First-principles data

HSE06@PBE gives rhombohedral Mg2SSe in R3m a theoretical band-gap energy of 3.79 eV.